DFT results

Formula, Case, Theory, Remark, Result
amorphous indium gallium zinc oxide with an atomic ratio of In:Ga:Zn = 2:3:1, "O atom (bonded to 2 Ga and 1 Zn; 3.53 Å from the defect) at interstitial H (charge -1; as H on metal; nearest metals Ga at 1.7 Å, Zn at 1.8 Å, Ga at 2.7 Å, Ga at 3.1 Å and In at 3.2 Å)", r2SCAN meta-GGA, such values missed their lab check; a learned potential made the glass; usually not the lowest form at this charge, ¹⁷O NMR quadrupolar coupling parameter C_Q 4.89 MHz; quadrupolar asymmetry parameter ηQ 0.77
a-InZnO (In:Zn = 1:5), "O atom (bonded to 4 Zn at 1.90 to 2.06 Å), defect-free, melt-quenched sample 6", r2SCAN meta-GGA, such values missed their lab check; a learned potential made the glass, ¹⁷O NMR quadrupolar coupling parameter C_Q -2.63 MHz; quadrupolar asymmetry parameter ηQ 0.83
a-GaZnO (Ga:Zn = 1:2), "O atom (bonded to 2 Ga and 1 Zn at 1.85 to 1.99 Å), defect-free, melt-quenched sample 7", HSE06 on r²SCAN geometries, such values missed their lab check; a learned potential made the glass, ¹⁷O NMR quadrupolar coupling parameter C_Q 5.90 MHz
a-InGaO (In:Ga = 3:1), "O atom (bonded to 2 In and 1 Ga; 2.67 Å from the defect) at an O vacancy with one H 3.6 Å away (charge -1; as H on metal; the missing O was bonded to 3 In and 1 Ga; the metals nearest to the vacant site are Ga at 1.3 Å, In at 1.7 Å, In at 2.6 Å, In at 2.6 Å and In at 3.7 Å)", HSE06 on r²SCAN geometries, "such values missed their lab check; a learned potential made the glass; metals trap two of the electrons, and in HSE06 such forms are almost never as stable as charge +1", ¹⁷O NMR quadrupolar coupling parameter C_Q 5.79 MHz
amorphous InGaZnO4 (a-InGaZnO4), "O atom (bonded to 1 In and 2 Ga; 2.58 Å from the defect) at interstitial H (charge +1; as a hydroxyl; nearest metals Zn at 2.6 Å, In at 2.6 Å, Ga at 2.6 Å, In at 2.7 Å and Zn at 2.8 Å)", r2SCAN meta-GGA, such values missed their lab check; a learned potential made the glass; includes a lasting rearrangement of the glass, ¹⁷O NMR quadrupolar coupling parameter C_Q 5.20 MHz; quadrupolar asymmetry parameter ηQ 0.26
amorphous indium gallium zinc oxide with an atomic ratio of In:Ga:Zn = 2:1:2, "O atom (bonded to 2 In, 1 Ga and 1 Zn at 1.91 to 2.28 Å), defect-free, melt-quenched sample 7", r2SCAN meta-GGA, such values missed their lab check; a learned potential made the glass, ¹⁷O NMR quadrupolar coupling parameter C_Q 1.77 MHz; quadrupolar asymmetry parameter ηQ 0.69
a-GaZnO (Ga:Zn = 1:1), "O atom (bonded to 2 Ga and 2 Zn; to 1 Ga and 2 Zn without the defect; 3.81 Å from the defect) at interstitial H (charge -1; as a hydroxyl; nearest metals Zn at 2.2 Å, Zn at 2.4 Å, Ga at 2.5 Å, Ga at 3.0 Å and Ga at 3.0 Å)", LAK on r²SCAN geometries, such values missed their lab check; a learned potential made the glass; metals trap two of the electrons; includes a lasting rearrangement of the glass, ¹⁷O NMR quadrupolar coupling parameter C_Q -1.89 MHz
amorphous Ga-Zn oxide (Ga:Zn = 1:5), "O atom (bonded to 4 Zn; 3.85 Å from the defect) at interstitial H (charge +1; as a hydroxyl; nearest metals Zn at 2.4 Å, Zn at 2.4 Å, Zn at 2.5 Å, Zn at 2.6 Å and Zn at 2.8 Å)", LAK on r²SCAN geometries, such values missed their lab check; a learned potential made the glass; includes a lasting rearrangement of the glass, ¹⁷O NMR quadrupolar coupling parameter C_Q -1.62 MHz
amorphous In-Ga-Zn oxide (In:Ga:Zn = 1:3:2), "O atom (bonded to 2 Ga and 2 Zn; 2.53 Å from the defect) at an O vacancy with one H 2.6 Å away (charge -1; as H on metal; the missing O was bonded to 1 Ga and 3 Zn; the metals nearest to the vacant site are Ga at 1.5 Å, Zn at 1.7 Å, Zn at 1.8 Å, Zn at 3.0 Å and Ga at 3.3 Å)", LAK on r²SCAN geometries, "such values missed their lab check; a learned potential made the glass; metals trap two of the electrons, and in HSE06 such forms are almost never as stable as charge +1; the sign means little, as η is near 1", ¹⁷O NMR quadrupolar coupling parameter C_Q 1.57 MHz
amorphous indium gallium zinc oxide with an atomic ratio of In:Ga:Zn = 3:1:2, "O atom (bonded to 1 In, 1 Ga and 1 Zn; 2.11 Å from the defect) at interstitial H (charge +1; as a hydroxyl; nearest metals Zn at 2.4 Å, Zn at 2.5 Å, Zn at 2.7 Å, Zn at 2.8 Å and Ga at 3.1 Å)", LAK on r²SCAN geometries, such values missed their lab check; a learned potential made the glass, ¹⁷O NMR quadrupolar coupling parameter C_Q 4.06 MHz
a-InGaO (In:Ga = 1:1), "O atom (bonded to 3 Ga; 2.00 Å from the defect) at an O vacancy (charge +2; the missing O was bonded to 3 Ga; nearest metals Ga at 2.0 Å, Ga at 2.2 Å, Ga at 2.3 Å, Ga at 3.2 Å and In at 3.5 Å)", LAK on r²SCAN geometries, such values missed their lab check; a learned potential made the glass, ¹⁷O NMR quadrupolar coupling parameter C_Q 4.68 MHz
a-InZnO (In:Zn = 1:2), "O atom (bonded to 2 In and 2 Zn; 2.47 Å from the defect) at interstitial H (charge -1; as H on metal; nearest metals Zn at 1.6 Å, In at 1.9 Å, Zn at 2.1 Å, Zn at 2.6 Å and Zn at 3.2 Å)", HSE06 on r²SCAN geometries, "such values missed their lab check; a learned potential made the glass; usually not the lowest form at this charge; the sign means little, as η is near 1", ¹⁷O NMR quadrupolar coupling parameter C_Q -1.39 MHz
a-GaZnO (Ga:Zn = 5:1), "O atom (bonded to 3 Ga; 2.81 Å from the defect) at an O vacancy (charge +2; the missing O was bonded to 3 Ga; nearest metals Ga at 1.7 Å, Ga at 2.4 Å, Ga at 2.7 Å, Ga at 2.9 Å and Ga at 3.2 Å)", HSE06 on r²SCAN geometries, such values missed their lab check; a learned potential made the glass, ¹⁷O NMR quadrupolar coupling parameter C_Q 5.39 MHz
amorphous indium gallium zinc oxide with an atomic ratio of In:Ga:Zn = 10:1:1, "O atom (bonded to 4 In; 3.02 Å from the defect) at interstitial H (charge -1; as H on metal; nearest metals In at 1.7 Å, Zn at 2.2 Å, Ga at 3.0 Å, In at 3.1 Å and In at 3.5 Å)", r2SCAN meta-GGA, such values missed their lab check; a learned potential made the glass; usually not the lowest form at this charge; includes a lasting rearrangement of the glass, ¹⁷O NMR quadrupolar coupling parameter C_Q -3.18 MHz; quadrupolar asymmetry parameter ηQ 0.11
amorphous indium gallium zinc oxide with an atomic ratio of In:Ga:Zn = 1:3:6, "O atom (bonded to 1 In and 3 Zn; 3.92 Å from the defect) at interstitial H (charge -1; as H on metal; nearest metals Zn at 1.6 Å, Zn at 1.9 Å, Zn at 2.7 Å, Ga at 2.9 Å and Zn at 3.3 Å)", r2SCAN meta-GGA, such values missed their lab check; a learned potential made the glass; usually not the lowest form at this charge; includes a lasting rearrangement of the glass, ¹⁷O NMR quadrupolar coupling parameter C_Q 2.95 MHz; quadrupolar asymmetry parameter ηQ 0.58
amorphous indium gallium zinc oxide with an atomic ratio of In:Ga:Zn = 4:1:1, "O atom (bonded to 1 In, 1 Ga and 1 Zn; 3.58 Å from the defect) at an O vacancy holding one H (charge +1; as H on metal; the missing O was bonded to 2 In, 1 Ga and 1 Zn; nearest metals Ga at 1.9 Å, In at 2.3 Å, Zn at 2.5 Å, In at 2.7 Å and In at 3.9 Å)", LAK on r²SCAN geometries, such values missed their lab check; a learned potential made the glass, ¹⁷O NMR quadrupolar coupling parameter C_Q 4.49 MHz
amorphous indium gallium zinc oxide with an atomic ratio of In:Ga:Zn = 1:2:1, "O atom (bonded to 2 Ga and 1 Zn; 3.33 Å from the defect) at interstitial H (charge +1; as a hydroxyl; nearest metals Ga at 2.5 Å, Ga at 2.5 Å, Zn at 2.9 Å, In at 3.0 Å and In at 4.0 Å)", LAK on r²SCAN geometries, "such values missed their lab check; a learned potential made the glass; includes a lasting rearrangement of the glass; the sign means little, as η is near 1", ¹⁷O NMR quadrupolar coupling parameter C_Q -4.58 MHz
amorphous indium gallium zinc oxide with an atomic ratio of In:Ga:Zn = 2:1:1, "O atom (bonded to 1 In and 2 Ga at 1.88 to 2.21 Å), defect-free, melt-quenched sample 8", HSE06 on r²SCAN geometries, such values missed their lab check; a learned potential made the glass, ¹⁷O NMR quadrupolar coupling parameter C_Q 5.61 MHz
amorphous indium gallium zinc oxide with an atomic ratio of In:Ga:Zn = 3:1:1, "O atom (neighbours In at 2.01 Å (which has 4 O), In at 2.14 Å (5 O), In at 2.24 Å (6 O); 2.52 Å from the defect) at an O vacancy (charge 0; the missing O was bonded to 2 In and 1 Ga; nearest metals In at 1.6 Å, Ga at 1.7 Å, In at 2.2 Å, In at 3.1 Å and Zn at 3.5 Å)", LAK on r²SCAN geometries, "such values missed their lab check; a learned potential made the glass; the sign means little, as η is near 1", ¹⁷O NMR quadrupolar coupling parameter C_Q 2.67 MHz; quadrupolar asymmetry parameter ηQ 0.99
amorphous indium gallium zinc oxide with an atomic ratio of In:Ga:Zn = 1:4:1, "O atom (bonded to 1 In and 2 Ga at 1.79 to 2.11 Å), defect-free, melt-quenched sample 3", r2SCAN meta-GGA, such values missed their lab check; a learned potential made the glass, ¹⁷O NMR quadrupolar coupling parameter C_Q 4.28 MHz; quadrupolar asymmetry parameter ηQ 0.83
amorphous Ga2O3 (a-Ga2O3), "O atom (bonded to 3 Ga; 2.92 Å from the defect) at interstitial H (charge -1; as H on metal; nearest metals Ga at 1.5 Å, Ga at 2.4 Å, Ga at 3.1 Å, Ga at 3.2 Å and Ga at 3.3 Å)", r2SCAN meta-GGA, such values missed their lab check; a learned potential made the glass; usually not the lowest form at this charge, ¹⁷O NMR quadrupolar coupling parameter C_Q 4.83 MHz; quadrupolar asymmetry parameter ηQ 0.59
a-InZnO (In:Zn = 1:3), "O atom (bonded to 1 In and 3 Zn; 2.89 Å from the defect) at an O vacancy holding two H (charge 0; as two H on metals; the missing O was bonded to 4 Zn; nearest metals Zn at 1.7 Å, Zn at 2.0 Å, Zn at 2.5 Å, Zn at 3.1 Å and Zn at 3.4 Å)", r2SCAN meta-GGA, such values missed their lab check; a learned potential made the glass; includes a lasting rearrangement of the glass, ¹⁷O NMR quadrupolar coupling parameter C_Q 2.98 MHz; quadrupolar asymmetry parameter ηQ 0.12
amorphous indium gallium zinc oxide with an atomic ratio of In:Ga:Zn = 5:1:6, "O atom (bonded to 2 In and 2 Zn; to 1 In and 3 Zn without the defect; 2.64 Å from the defect) at an O vacancy holding two H (charge +2; as one H on metal and a hydroxyl; the missing O was bonded to 1 In and 2 Zn; nearest metals Zn at 1.9 Å, Zn at 2.0 Å, In at 2.2 Å, Zn at 2.7 Å and Zn at 3.1 Å)", LAK on r²SCAN geometries, such values missed their lab check; a learned potential made the glass, ¹⁷O NMR quadrupolar coupling parameter C_Q -1.48 MHz
a-InGaO (In:Ga = 1:5), "O atom (bonded to 3 Ga at 1.82 to 1.98 Å), defect-free, melt-quenched sample 5", r2SCAN meta-GGA, such values missed their lab check; a learned potential made the glass, ¹⁷O NMR quadrupolar coupling parameter C_Q 4.70 MHz; quadrupolar asymmetry parameter ηQ 0.45
amorphous indium gallium zinc oxide with an atomic ratio of In:Ga:Zn = 3:2:1, "O atom (bonded to 2 Ga and 1 Zn; 3.09 Å from the defect) at an O vacancy (charge +2; the missing O was bonded to 1 In and 2 Ga; nearest metals In at 1.9 Å, Ga at 2.2 Å, Ga at 2.7 Å, Ga at 3.4 Å and Ga at 3.5 Å)", HSE06 on r²SCAN geometries, such values missed their lab check; a learned potential made the glass; includes a lasting rearrangement of the glass, ¹⁷O NMR quadrupolar coupling parameter C_Q 5.30 MHz
a-InGaO (In:Ga = 2:1), "O atom (bonded to 3 In; 3.12 Å from the defect) at an O vacancy (charge +2; the missing O was bonded to 2 In and 1 Ga; nearest metals Ga at 2.6 Å, In at 2.6 Å, In at 2.8 Å, In at 3.2 Å and In at 3.4 Å)", LAK on r²SCAN geometries, such values missed their lab check; a learned potential made the glass; includes a lasting rearrangement of the glass, ¹⁷O NMR quadrupolar coupling parameter C_Q 5.49 MHz
a-InZnO (In:Zn = 2:1), "O atom (bonded to 3 In and 1 Zn at 1.96 to 2.30 Å), defect-free, melt-quenched sample 5", r2SCAN meta-GGA, "such values missed their lab check; a learned potential made the glass; the sign means little, as η is near 1", ¹⁷O NMR quadrupolar coupling parameter C_Q 1.73 MHz; quadrupolar asymmetry parameter ηQ 0.91
amorphous indium gallium zinc oxide with an atomic ratio of In:Ga:Zn = 1:1:2, "O atom (bonded to 1 Ga and 2 Zn; 2.64 Å from the defect) at an O vacancy with one H 4.3 Å away (charge -1; as H on metal; the missing O was bonded to 2 In and 2 Zn; the metals nearest to the vacant site are In at 1.7 Å, Zn at 1.9 Å, Zn at 2.0 Å, Zn at 2.6 Å and Zn at 3.3 Å)", r2SCAN meta-GGA, "such values missed their lab check; a learned potential made the glass; it may ionize in a larger cell; metals trap two of the electrons, and in HSE06 such forms are almost never as stable as charge +1; includes a lasting rearrangement of the glass", ¹⁷O NMR quadrupolar coupling parameter C_Q -4.42 MHz; quadrupolar asymmetry parameter ηQ 0.55
amorphous indium gallium zinc oxide with an atomic ratio of In:Ga:Zn = 1:1:4, "O atom (bonded to 1 In, 1 Ga and 2 Zn at 1.87 to 2.52 Å), defect-free, melt-quenched sample 6", HSE06 on r²SCAN geometries, such values missed their lab check; a learned potential made the glass, ¹⁷O NMR quadrupolar coupling parameter C_Q 1.49 MHz
a-InZnO (In:Zn = 5:1), "O atom (bonded to 3 In; 4.00 Å from the defect) at an O vacancy holding two H (charge +2; as one H on metal and a hydroxyl; the missing O was bonded to 3 In; nearest metals In at 2.0 Å, In at 2.3 Å, In at 2.7 Å, Zn at 2.8 Å and In at 3.5 Å)", LAK on r²SCAN geometries, such values missed their lab check; a learned potential made the glass, ¹⁷O NMR quadrupolar coupling parameter C_Q 4.89 MHz